ωB97M-V/SMD//B3LYP-D4 with no outer waters gives aqueous [MoO2(PO4)(OH)(H2O)]²⁻ (distorted octahedral, singlet, ligand bound by 2 phosphoryl O; ligand, in any protonation state: phosphate) a highest occupied orbital eigenvalue εH of -9.658 eV, a LUMO energy (may be a diffuse state) of 0.465 eV, an implicit-solvent free energy of solvation of -838.7 kJ mol⁻¹ and a μ about the COM of 11.27 D.

ωB97M-V/SMD//B3LYP-D4 with no outer waters gives [MgF(H2O)5]+ in aqueous media (singlet state, octahedral geometry) a highest occupied orbital eigenvalue εH of -11.488 eV, a LUMO energy (may be a diffuse state) of 0.444 eV, an implicit-solvent free energy of solvation of -355.4 kJ mol⁻¹ and a μ about the COM of 8.93 D.

ωB97M-V/SMD//B3LYP-D4 with no outer waters gives aqueous [CrF5(OH)] (octahedral, singlet) a highest occupied orbital eigenvalue εH of -13.710 eV, a LUMO energy (may be a diffuse state) of -4.956 eV, an implicit-solvent free energy of solvation of -42.0 kJ mol⁻¹ and a dipole magnitude of 6.96 D.

ωB97M-V/SMD//B3LYP-D4 with no outer waters predicts that aqueous [Au(C2H4NO2)(H2O)] (linear, singlet, ligand bound by 1 amine N; ligand, in any protonation state: glycinate) has a highest occupied orbital eigenvalue εH of -9.545 eV, a LUMO energy (may be a diffuse state) of 0.684 eV, an implicit-solvent free energy of solvation of -233.0 kJ mol⁻¹ and a dipole magnitude of 24.60 D.

ωB97M-V/SMD//B3LYP-D4 with no outer waters predicts that [Cu(OH)2]⁻(aq) (linear coordination, spin singlet) has a highest occupied orbital eigenvalue εH of -8.386 eV, a LUMO energy (may be a diffuse state) of 0.893 eV, an implicit-solvent free energy of solvation of -293.4 kJ mol⁻¹ and a μ about the COM of 2.63 D.

ωB97M-V/SMD//B3LYP-D4 with no outer waters predicts that [MoO2(H3SiO4)2(OH)]⁻(aq) (trigonal bipyramidal, singlet, ligand bound by 2 O, protonated at O ×6; ligand, in any protonation state: silicate) has a highest occupied orbital eigenvalue εH of -10.619 eV, a LUMO energy (may be a diffuse state) of -0.134 eV, an implicit-solvent free energy of solvation of -308.2 kJ mol⁻¹ and a μ about the COM of 10.73 D.

ωB97M-V/SMD//B3LYP-D4 with no outer waters predicts that aqueous [MnCl3(H2O)3] (octahedral, quintet) has a highest occupied orbital eigenvalue εH of -9.973 eV, a LUMO energy (may be a diffuse state) of -2.328 eV, an implicit-solvent free energy of solvation of -132.1 kJ mol⁻¹ and a dipole magnitude of 12.80 D.

ωB97M-V/SMD//B3LYP-D4 with no outer waters gives aqueous [Cu(CH5N)(H2O)5]²⁺ (octahedral, doublet, ligand bound by 1 amine N; ligand, in any protonation state: methylamine) a highest occupied orbital eigenvalue εH of -10.697 eV, a LUMO energy (may be a diffuse state) of -0.846 eV, an implicit-solvent free energy of solvation of -884.0 kJ mol⁻¹ and a μ about the COM of 4.36 D.

ωB97M-V/SMD//B3LYP-D4 with no outer waters gives [NiI(H2O)5]+ in aqueous media (geometry: octahedral, multiplicity: 3) a highest occupied orbital eigenvalue εH of -8.747 eV, a LUMO energy (may be a diffuse state) of 0.424 eV, an implicit-solvent free energy of solvation of -361.4 kJ mol⁻¹ and a μ about the COM of 15.97 D.

ωB97M-V/SMD//B3LYP-D4 with no outer waters predicts that the [CeF(H2O)7]²⁺ complex in water (distorted dodecahedral, doublet) has a highest occupied orbital eigenvalue εH of -8.796 eV, a LUMO energy (may be a diffuse state) of 0.212 eV, an implicit-solvent free energy of solvation of -998.8 kJ mol⁻¹ and a μ about the COM of 16.91 D.

ωB97M-V/SMD//B3LYP-D4 with no outer waters predicts that [MoCl2(OH)2(H2O)2]⁻(aq) (octahedral, spin multiplicity 4) has a highest occupied orbital eigenvalue εH of -7.276 eV, a LUMO energy (may be a diffuse state) of 0.607 eV, an implicit-solvent free energy of solvation of -363.0 kJ mol⁻¹ and a μ about the COM of 13.74 D.

ωB97M-V/SMD//B3LYP-D4 with no outer waters predicts that aqueous [Hf(C6H5O7)(OH)3]²⁻ (distorted octahedral, singlet, ligand bound by 1 alcohol OH and 2 carboxyl O, protonated at coordinated alcohol O; ligand, in any protonation state: citrate) has a highest occupied orbital eigenvalue εH of -9.700 eV, a LUMO energy (may be a diffuse state) of 0.845 eV, an implicit-solvent free energy of solvation of -733.8 kJ mol⁻¹ and a μ about the COM of 8.72 D.

ωB97M-V/SMD//B3LYP-D4 with no outer waters gives [Ru(C3H2O4)(OH)(H2O)3](aq) (octahedral, doublet, ligand bound by 2 carboxyl O; ligand, in any protonation state: malonate) a highest occupied orbital eigenvalue εH of -8.805 eV, a LUMO energy (may be a diffuse state) of -0.303 eV, an implicit-solvent free energy of solvation of -299.9 kJ mol⁻¹ and a dipole magnitude of 24.15 D.

ωB97M-V/SMD//B3LYP-D4 with no outer waters predicts that [ReO3F(H2O)2](aq) (distorted octahedron, spin multiplicity 1) has a highest occupied orbital eigenvalue εH of -11.232 eV, a LUMO energy (may be a diffuse state) of -0.493 eV, an implicit-solvent free energy of solvation of -137.2 kJ mol⁻¹ and a dipole magnitude of 11.90 D.

ωB97M-V/SMD//B3LYP-D4 with no outer waters gives [Sn(NH3)2(OH)(H2O)]+ in aqueous media (distorted seesaw, singlet) a highest occupied orbital eigenvalue εH of -9.065 eV, a LUMO energy (may be a diffuse state) of 0.739 eV, an implicit-solvent free energy of solvation of -302.7 kJ mol⁻¹ and a μ about the COM of 8.76 D.

ωB97M-V/SMD//B3LYP-D4 with no outer waters predicts that aqueous [Fe(C3H2O4)(H2O)4] (octahedral, quintet, ligand bound by 2 carboxyl O; ligand, in any protonation state: malonate) has a highest occupied orbital eigenvalue εH of -8.297 eV, a LUMO energy (may be a diffuse state) of 0.497 eV, an implicit-solvent free energy of solvation of -342.4 kJ mol⁻¹ and a dipole magnitude of 26.75 D.

ωB97M-V/SMD//B3LYP-D4 with no outer waters predicts that aqueous [TiO(H2PO4)2(H2O)3] (distorted octahedral, singlet, ligand bound by 2 phosphoryl O, protonated at phosphoryl O ×4; ligand, in any protonation state: phosphate) has a highest occupied orbital eigenvalue εH of -10.967 eV, a LUMO energy (may be a diffuse state) of 0.437 eV, an implicit-solvent free energy of solvation of -209.5 kJ mol⁻¹ and a dipole magnitude of 12.15 D.